First-principles data

* Al$_5$NP$_3$As in Imm2, (100) surface plane, 3.8-Å-thick slab: DFT-HSE06 ionization potential 5.76 eV
* HgGaSbTe in R3m, (11$\bar{2}$0) surface plane, 6.6-Å-thick slab: r²SCAN+D3(BJ) ionization potential 5.04 eV